Simulation summary

Crystal, Symmetry, System, Method, Remark, Ionization energy [eV]
SnSi5(11-20) slab, "P3m1, No. 156", "H-passivated thin film, t = 4.0 Å", r²SCAN, -, 5.22
SnSiO4(010) slab, "Cmmm, No. 65", 9.7-Å-thick slab, HSE06@PBE, -, 8.28
hexagonal Li3P(10-10) slab, "P63/mmc, No. 194", 7.3-Å-thick slab, PBEsol, -, 3.75
GaInTe2, "P63mc, No. 186", "two-dimensional structure, thickness of 2 layers", HSE06@PBE, doubtful, 5.22